formula & system & theory & result \\
\hline
cyclo[C(CHCH$_{2}$)CHCHCHCH] adsorbed on the Ni-terminated (100) surface of δ-Ni$_{2}$Si (lattice axes b < a < c) & - & rev-vdW-DF2 & nearest-neighbour C_ads–Ni_surf distance 2.04 Å; longest intra-adsorbate C-C bond length 1.47 Å \\
HCHO on clean NiAl(110) & not dissociated, surface concentration 1.08E14 cm-2 & RPBE & shortest interfacial C-Ni bond, adsorbate C to substrate Ni 1.97 Å \\
CoCp(CO)2 adsorbed on bare Ni(111) & not dissociated, surface concentration 1.20E14 cm-2 & vdW-DF2 & shortest interfacial C-Ni bond, adsorbate C to substrate Ni 1.90 Å \\